{"formula": "trigonal Te", "sg": "P3121", "case": "(0001) surface, 6.0 Å film", "xc": "DFT (PBE)", "average nearest-neighbour interatomic distance [Å]": 3.100, "distance between the top and bottom atomic planes of the slab [Å]": 3.352, "smallest interatomic separation [Å]": 3.100}
{"formula": "rocksalt ZrC", "measured": "bulk modulus = 223.1 GPa", "xc": "DFT (PBEsol)", "incompressibility [GPa]": 237}
{"formula": "Ta6B4AlSi", "sg": "C2/m", "xc": "PET-MAD-S 1.6 (machine-learned potential)", "E_form [eV/atom]": -0.55}
{"formula": "InHF2", "sg": "P4/mmm", "case": "Ti incorporated on the In sublattice (Ti_{In}), sublattice concentration 1/8", "xc": "DFT (PBEsol)", "remark": "doubtful: it includes the strain energy of another functional's geometry", "substitution energy [eV]": -2.94}
{"formula": "intermetallic FeCoNi", "sg": "Imm2", "xc": "DFT (LDA)", "spin polarization around the Fermi energy [%]": -19.62, "largest on-site spin moment [μ_B]": 2.210}
{"formula": "LiAl5O8 (lithium aluminum oxide)", "sg": "Pmna", "case": "neutral Al-site vacancy (V_{Al}) (site 3 of 3), 28 atoms/cell", "xc": "DFT (r2SCAN)", "calculated largest eigenvalue gap in the neighborhood of the Fermi level [eV]": 4.628, "calculated energy of the lowest unoccupied state relative to the highest occupied state [eV]": 0.000}
{"formula": "ε-Au3In", "xc": "PW91", "D(E) averaged from about 0.2 eV below to about 0.2 eV above EF [states/eV per atom]": 0.312}
{"formula": "Zn4Se3S", "sg": "P-43m", "xc": "PBEsol+D3(BJ)", "E_form [eV/atom]": -0.66}
{"formula": "intermetallic TiTaRu2", "sg": "P4/mmm", "case": "(110) facet, 6.6 Å slab", "xc": "DFT (PBE)", "work function Φ [eV]": 4.57}
{"formula": "FeSb2 (iron antimonide)", "case": "film with its surfaces parallel to the (010) planes, thickness ≈ 13 Å, Sn substituted for the outermost Sb", "xc": "DFT (PBE)", "work function Φ [eV]": 4.03}
{"formula": "HgTiN2 (mercury titanium nitride)", "sg": "P3m1", "case": "(11-20) facet, 6.9 Å slab", "xc": "hybrid DFT (HSE06)", "calculated minimum direct band gap [eV]": 2.410}
{"formula": "MgCdZn2Te4 (magnesium cadmium zinc telluride)", "sg": "Cm", "case": "(010) facet, 4.5 Å slab", "xc": "WC", "electron affinity χ [eV]": 3.07}
{"formula": "GeSi4C", "sg": "P3m1", "xc": "DFT (LDA)", "D(E) averaged from about 0.2 eV below to about 0.2 eV above EF [states/eV per atom]": 0.142}
{"formula": "K3TaO8", "sg": "I-42m", "case": "Ti substituting for Ta, 1 in 4", "xc": "r²SCAN+D3(BJ)", "total magnetic moment per cell [μ_B]": 1, "largest on-site spin moment [μ_B]": 0.111}
{"formula": "TaNSe", "sg": "P2_1/c", "case": "(010) facet, 5.7 Å slab", "xc": "DFT (LDA)", "calculated bandgap energy [eV]": 0.41}
{"formula": "intermetallic Th2Ni17", "sg": "P6_3/mmc", "case": "neutral Ni-site vacancy (V_{Ni}) (10-fold site), in the thorium-rich limit, using a cell of 38 atoms", "xc": "PET-OMat-S (machine-learned potential)", "defect formation enthalpy ΔHf [eV]": 1.25}